Simulation summary

Q: What does r2SCAN+rVV10 give for wurtzite AlN with Mg on 16.7% of the cation sites and Ti on 16.7% of the cation sites ((0001) film at -2% biaxial strain, one quasi-random Al32Mg8Ti8N48 cell, uniform polarization reversal through the layered hexagonal structure)?
A: The average anion displacement relative to the cations is 1.232 Å and the path-averaged effective charge of an anion is -2.94 e.

Q: What does r2SCAN+rVV10 give for polar orthorhombic (Pca21) ZrO2 with S on 3.12% of the anion sites (stress-free, Zr32O62S2 cell, uniform polarization reversal with oxygen crossing the cation planes, through Pbcm)?
A: The average anion displacement relative to the cations is 0.613 Å and the path-averaged effective charge of an anion is -2.04 e.

Q: What does r2SCAN+rVV10 give for HfO₂ (polar orthorhombic, No. 29) doped with Al and Mo on 12.5% and 6.25% of the cation sites respectively (stress-free, one SQS (Hf₂₆Al₄Mo₂O₆₄), homogeneous switching, polar layers become spacers and spacers become polar)?
A: The average anion displacement relative to the cations is 0.364 Å and the path-averaged effective charge of an anion is -1.94 e.

Q: What does r2SCAN+rVV10 give for polar orthorhombic (Pca21) Hf₀.₅Zr₀.₅O₂ with Se on 6.25% of the anion sites (σ = 0, Hf₁₆Zr₁₆O₆₀Se₄ SQS (one configuration), homogeneous P reversal through Pbcm, O anions traversing the metal planes)?
A: The average anion displacement relative to the cations is 0.541 Å and the path-averaged effective charge of an anion is -2.07 e.

Q: What does r2SCAN+rVV10 give for the polar o-phase of ZrO₂ (Pca2₁) ((011) film, ε_biax = +2%, homogeneous ferroelectric switching with a tetragonal intermediate structure)?
A: The average anion displacement relative to the cations is 0.533 Å and the path-averaged effective charge of an anion is -1.94 e.

Task: estimate the r2SCAN+rVV10 result for hexagonal wurtzite AlN with a cation-site Ti fraction of 2.08% and an anion-site C fraction of 2.08% (zero stress, one Al₄₇TiCN₄₇ SQS supercell, coherent switching path through the planar layered-hexagonal structure).
Answer: average anion displacement relative to the cations 1.164 Å and path-averaged effective charge of an anion -3.00 e

Q: What does r2SCAN+rVV10 give for Al-substituted polar orthorhombic Hf₀.₇₅Zr₀.₂₅O₂ with Al on 6.25% of cation sites and 1.56% of the O sites vacant to compensate it (unstressed, one Hf₂₃Zr₇Al₂O₆₃ SQS, uniform polarization inversion, polar → tetragonal → reversed polar) (remark: the tetragonal structure is distorted)?
A: The average anion displacement relative to the cations is 0.472 Å and the path-averaged effective charge of an anion is -1.95 e.

Q: What does r2SCAN+rVV10 give for polar orthorhombic (Pca21) ZrO2 with La on 6.25% of the cation sites and F on 3.12% of the anion sites (stress-free, one quasi-random Zr30La2O62F2 cell, uniform polarization reversal with oxygen crossing the cation planes, through Pbcm)?
A: The average anion displacement relative to the cations is 0.733 Å and the path-averaged effective charge of an anion is -1.96 e.

Task: estimate the r2SCAN+rVV10 result for wurtzite GaN with 8.33% Zn and 8.33% Zr on the cation sublattice ((0001) film, -2% biaxial strain, Ga₄₀Zn₄Zr₄N₄₈ SQS cell, homogeneous polarization switching via the h-BN-like structure).
Answer: average anion displacement relative to the cations 1.328 Å and path-averaged effective charge of an anion -2.91 e

Task: estimate the r2SCAN+rVV10 result for wurtzite AlN with Ca on 6.25% of the cation sites and compensating vacancies on 2.08% of the N sites (stress-free, one quasi-random Al45Ca3N47 cell, uniform polarization reversal through the layered hexagonal structure).
Answer: average anion displacement relative to the cations 1.135 Å and path-averaged effective charge of an anion -2.99 e

Q: What does r2SCAN+rVV10 give for Sc-substituted polar orthorhombic Hf₀.₅Zr₀.₅O₂ with Sc on 12.5% of cation sites and 3.12% of the O sites vacant to compensate it (film orientation (001), biaxial strain +2%, one Hf₁₄Zr₁₄Sc₄O₆₂ SQS, switching path: uniform, via tetragonal) (remark: the tetragonal structure is distorted)?
A: The average anion displacement relative to the cations is 0.431 Å and the path-averaged effective charge of an anion is -1.87 e.

Task: estimate the r2SCAN+rVV10 result for Hf₀.₅Zr₀.₅O₂ (polar orthorhombic, No. 29) doped with Ge and Ce on 6.25% and 6.25% of the cation sites respectively (stress-free, one SQS (Hf₁₄Zr₁₄Ge₂Ce₂O₆₄), homogeneous switching, polar layers become spacers and spacers become polar).
Answer: average anion displacement relative to the cations 0.463 Å and path-averaged effective charge of an anion -1.93 e